Q: What does r2SCAN+rVV10 give for wurtzite ZnO (stress-free, space group P63mc) (remark: not checked against measurements; the wurtzite cell's phonons weren't tested)?
A: The mean bond length of Zn is 1.969 Å and the effective coordination number of Zn is 4.